Compound	Symmetry	Functional	Result
Cs2PaBr5Cl	I4mm	r2SCAN+rVV10 shifted to the HSE06 gap	ordinary refractive index at 589 nm 1.77; n (E ∥ c, λ = 589 nm) 1.76
Na₃B₆O₁₀Cl	No. 19	r2SCAN shifted to the HSE06 gap	refractive index n along [100] at λ = 589 nm 1.53; refractive index nb at 589 nm 1.56; n (E ∥ c, λ = 589 nm) 1.55
Sn2Sb2Te5	P-3m1	r2SCAN+rVV10 shifted to the HSE06 gap	ordinary refractive index at 589 nm 3.69; n (E ∥ c, λ = 589 nm) 4.12
Rb₃Y₃NpTe₈	No. 166	r2SCAN+rVV10 shifted to the HSE06 gap	ordinary refractive index at 589 nm 3.31; n (E ∥ c, λ = 589 nm) 2.46
CoScCl₆	No. 5	r2SCAN+U+rVV10 shifted to the HSE06 gap	refractive index along c* at a wavelength of 589 nm 2.03; refractive index n along [100] at λ = 589 nm 2.12; refractive index nb at 589 nm 2.12
Rb₂MnBr₅	No. 107	r2SCAN+U+rVV10 shifted to the HSE06 gap	ordinary refractive index at 589 nm 1.54; n (E ∥ c, λ = 589 nm) 1.44
TlMnPdCl₆	No. 1	r2SCAN+U+rVV10 shifted to the HSE06 gap	n (λ = 589 nm, E at 38° to b) 1.66; principal refractive index at 589 nm (axis inclined 43° to c) 1.95; refractive index at 589 nm in a direction 9° from the a axis 1.98
Tl₂CaPaTe₄	No. 10	r2SCAN+rVV10 shifted to the HSE06 gap	refractive index nb at 589 nm 2.52; refractive index at 589 nm in a direction 29° from the a axis 3.10; principal refractive index at 589 nm (axis inclined 11° to c) 3.26